Simulation summary

PbMn19O20 [I4/m]
functional: r2SCAN+U
remark: the magnetic order is undecided
net spin moment: 0.12 μB/atom